DFT results

monoclinic K3CmAs2S8 (space group C2/c, #15); r2SCAN+rVV10; mean Bader basin volume V_Bader of K: 21.6 Å^3; mean atomic basin volume of curium from Bader analysis: 19.3 Å^3; mean Bader basin volume V_Bader of As: 13.9 Å^3; mean Bader basin volume V_Bader of S: 32.4 Å^3
rhombohedral La8Ir3PdAu4 (space group R-3m, #166); DFT (r2SCAN); ωp: 3.33 eV; vF,rms: 4.61 ×10⁵ m/s; resistivity–mean free path product (ρλ): 22.7 ×10⁻¹⁶ Ω m²; lowest plasma frequency ωp: 3.17 eV; largest principal plasma frequency: 3.62 eV; resistivity × MFP along the best axis: 19.8 ×10⁻¹⁶ Ω m²